formula & space group & case & theory & remark & result \\
\hline
Pb₅Sb & #155 & neutral vacant Pb site (Va_{Pb}) (next to 10 Pb and 2 Sb), 24-atom host supercell & PBEsol & - & average outward relaxation of the first-neighbor shell around the defect -0.032 angstrom; maximum host-atom displacement 0.136 angstrom \\
Hg2ZnTe3 & P1 & neutral Zn vacancy (site 1 of 2), 24-atom cell & r²SCAN & - & average outward relaxation of the first-neighbor shell around the defect -0.139 angstrom; maximum host-atom displacement 0.250 angstrom \\
NbWTe₄ & #187 & neutral vacant Te site (Va_{Te}) (next to 3 Nb), 24-atom host supercell & rev-vdW-DF2 & - & average outward relaxation of the first-neighbor shell around the defect 0.255 angstrom \\
InGa₂Al₃N₆ & #156 & neutral Al antisite on the In site (Al_{In}), 48-atom host supercell & PBE & - & average outward relaxation of the first-neighbor shell around the defect -0.195 angstrom; maximum host-atom displacement 0.246 angstrom \\
C54 TiSi₂ & - & neutral vacant Ti site (Va_{Ti}), 36-atom host supercell & PBE & - & average outward relaxation of the first-neighbor shell around the defect -0.042 angstrom; maximum host-atom displacement 0.132 angstrom \\
Hf₄AlN₃ & #194 & neutral vacant Al site (Va_{Al}), 48-atom host supercell & PBE & - & average outward relaxation of the first-neighbor shell around the defect -0.012 angstrom; maximum host-atom displacement 0.056 angstrom \\
ordered W₀.₇₅Mo₀.₂₅STe & #156 & neutral S antisite on the W site (S_{W}) (site 2 of 3), 36-atom host supercell & PBE+D3(BJ) & - & average outward relaxation of the first-neighbor shell around the defect 0.080 angstrom; maximum host-atom displacement 0.238 angstrom \\
ε-InSe & - & neutral In antisite on the Se site (In_{Se}) (site 1 of 2), -2% biaxial strain in the (0001) plane, 32-atom supercell & PBE+D3(BJ) & - & average outward relaxation of the first-neighbor shell around the defect -0.122 angstrom; maximum host-atom displacement 0.127 angstrom \\
Li₃BaGaTe₄ & #215 & neutral vacant Te site (Va_{Te}), 36-atom host supercell & PBEsol & - & average outward relaxation of the first-neighbor shell around the defect 0.249 angstrom; maximum host-atom displacement 1.338 angstrom \\
Mg₃AsSb & #25 & neutral vacant As site (Va_{As}), 30-atom host supercell & PBE & - & average outward relaxation of the first-neighbor shell around the defect -0.020 angstrom; maximum host-atom displacement 0.214 angstrom \\
BaTiO₃ & #38 & neutral vacant Ti site (Va_{Ti}), -2.4% biaxial strain in the (001) plane, 30-atom supercell & PBEsol & - & average outward relaxation of the first-neighbor shell around the defect 0.162 angstrom; maximum host-atom displacement 0.276 angstrom \\
Pt₂Sn₃ & #194 & neutral vacant Pt site (Va_{Pt}), 30-atom host supercell & PBEsol & - & average outward relaxation of the first-neighbor shell around the defect -0.077 angstrom; maximum host-atom displacement 0.195 angstrom \\
In2GaAlAs4 & R3m & neutral In-on-As antisite (next to 4 In), 32-atom cell & r²SCAN & - & average outward relaxation of the first-neighbor shell around the defect 0.114 angstrom; maximum host-atom displacement 0.203 angstrom \\
ordered Sn₁.₅Ge₀.₅SiN₄ & #6 & neutral vacant N site (Va_{N}) (site 2 of 8), 28-atom host supercell & PBEsol & doubtful: the result may have an error that comes from the set-up or the analysis & average outward relaxation of the first-neighbor shell around the defect -0.191 angstrom \\
CdI2-type PtSe₂ & - & neutral Pt antisite on the Se site (Pt_{Se}), 27-atom host supercell & PBEsol & - & average outward relaxation of the first-neighbor shell around the defect -0.058 angstrom; maximum host-atom displacement 0.272 angstrom \\
VSi₃C₄ & #156 & neutral vacant C site (Va_{C}) (site 2 of 4), 32-atom host supercell & PBE & - & average outward relaxation of the first-neighbor shell around the defect -0.090 angstrom; maximum host-atom displacement 0.317 angstrom \\